Compound; System; Theory; Remark; Result
Co(Me-amd) adsorbed on Co/Si-terminated CoSi2(110); Me-amd: N,N'-dimethylacetamidinate; rev-vdW-DF2; -; "shortest Co-Si distance (adsorbate Co, surface Si) 2.36 Å; shortest Co-Co bond length at the adsorbate/surface interface 2.66 Å; shortest N-Si distance (adsorbate N, surface Si) 1.83 Å; Co–N bond length in the adsorbate 1.97 Å; d_max(C-N) within the adsorbate 1.46 Å; C–C bond distance in the adsorbate 1.51 Å"
Co(iPr-amd)2 adsorbed on Co/Si-terminated CoSi(100); iPr-amd: N,N'-diisopropylacetamidinate; rev-vdW-DF2; close to its periodic image, so may depend on the cell's size; "shortest Co-Si distance (adsorbate Co, surface Si) 2.24 Å; shortest Co-Co bond length at the adsorbate/surface interface 2.49 Å; shortest N-Si distance (adsorbate N, surface Si) 1.88 Å; shortest N-Co distance (adsorbate N, surface Co) 1.99 Å; maximum C–C bond distance in the adsorbate 1.54 Å; d_max(C-N) within the adsorbate 1.51 Å"